Calculated properties

According to rSCAN, YWAs3 in P21/m, monoclinic has a computed E_gap of 0.00 eV.
According to HSE06 hybrid DFT, MnNiSn in Cmcm, orthorhombic has an average volume per atom of 15.8 A^3/atom.
At the MACE-MPA-0 (machine-learned potential) level, TaCo3Al2 in P4/mmm, tetragonal shows an average volume per atom of 12.5 A^3/atom.
At the r2SCAN meta-GGA level, BaMgAu in P4/nmm, tetragonal shows a lattice parameter a of 4.456 Å, a c-axis length of 9.251 Å, a ρ of 6.485 g cm⁻³ and an average nearest-neighbor distance of 3.004 Å.